Simulation summary

Within DD-r2SCAN, a pair made of hydrogen at an interstitial site and lanthanum-site calcium in rhombohedral lanthanum aluminium oxide [R-3c, no. 167] (lowest-energy configuration for each charge state) (remark: rough, as the host's stress is far from linear; not checked against measurements) is found to have a pressure coefficient of ε(+1/0) − EV of -6 meV/GPa and a pressure coefficient of the depth of the (+1/0) charge transition level below the conduction band edge of -2 meV/GPa.